Calculated properties

| compound | space group | system | method | κL,c(300 K) from DFT (r2SCAN) + phonon BTE [W/m-K] |
|---|---|---|---|---|
| tantalum borate (TaBO4) | I41/amd | temperature: 300 | DFT-r2SCAN | 51.80 |
| As1 In1 Na1 Sb3 | Pnma | temperature: 300 | DFT-r2SCAN | 0.41 |